Calculated properties

* In3GaSe2S2 (space group Pm), sheet, 1 layer: r2SCAN+D3(BJ) (remark: doubtful) ionization potential (IP) 6.4 eV
* Br6Li2Pt (space group P-31m), two-dimensional structure, 1L: rVV10 ionization potential (IP) 7.2 eV
* ordered Sn0.5Ge0.5Te (space group Pmc21), two-dimensional structure, 1L: rVV10 (remark: doubtful) ionization potential (IP) 4.3 eV
* Be2Zn3Se5 (space group R3m), (11-20) surface, 5.8 Å film: DFT-r2SCAN ionization potential (IP) 6.1 eV